HfGeN2O in I4mm, #107 / LDA / formation enthalpy: -1.39 eV per atom
Ca2SbBr in P4/mmm, #123 / MACE-MPA-0 (machine-learned potential) / wavenumber of the lowest-lying optical phonon at the Brillouin zone centre (negative if imaginary): 57.97 cm-1